Computed values

NbGe2 (Cmcm)
functional: r2SCAN
density: 7.87 g/cm^3
cohesive energy per atom: 4.91 eV/atom
DOS at the Fermi level: 0.505 per eV per atom
experiment: NbGe2 (CrSi2 type, P6222): density = 8.295 g/cm³ (X-ray density)

CsCuFe2Se4 (Pma2)
functional: r2SCAN
density: 4.31 g/cm^3
cohesive energy per atom: 3.69 eV/atom

GeSe3S (P1)
functional: r2SCAN+rVV10
volume per atom: 27.2 Å³/atom

Cs2SrCdI6 (P-3m1)
functional: r2SCAN+rVV10
volume per atom: 45.2 Å³/atom

WFe2(20-23) (P6_3/mmc)
functional: r2SCAN
surface energy σ: 3.06 J m⁻²

BeBr2 (Pbcm)
functional: G0W0 with spin-orbit coupling
calculated bandgap energy: 7.20 eV

Ta3Pt4C (Cmcm)
functional: r2SCAN
remark: the magnetic order is undecided
largest site-resolved magnetic moment: 0.20 μB
magnetisation μ_0M: 0.01 T
unsigned degree of spin polarisation at E_F: 6 %
energy change from FM to the most stable non-FM ordering: 0.0 meV per magnetic atom

Th2W2O7 (Fd-3m)
functional: r2SCAN+U
net magnetic moment μ: 0.00 μB/atom

PtAlCrSe4 (P3m1)
functional: r2SCAN+rVV10
density: 6.63 g/cm^3
energy above the lowest-energy combination of other phases: 113 meV/atom
cohesive energy per atom: 4.17 eV/atom
DOS at the Fermi level: 0.23 per eV per atom

NiCr3O6 (R-3)
functional: r2SCAN+U
net magnetic moment μ: 0.00 μB/atom

NiSc2SbO6 (R-3)
functional: r2SCAN+U+rVV10
E_form: -2.64 eV/atom

FeSi3P5 (P1)
functional: r2SCAN+rVV10
E_form: -0.23 eV/atom